Simulation summary

Formula & Symmetry & Functional & Remark & Directional harmonic mean hole mass ⟨1/m_h*⟩⁻¹ [m_0] \\
\hline
ordered NaBa0.5Sr0.5Bi & P-4m2 & LDA (VWN) & - & 0.957 \\
HgAlSI & P3m1 & BEEF-vdW & - & 0.668 \\
CsRbK2Au2P2 & Pm & AK13 & doubtful & 2.617 \\
NaCuHgSnS4 & I-4 & DFT-r2SCAN & - & 0.428 \\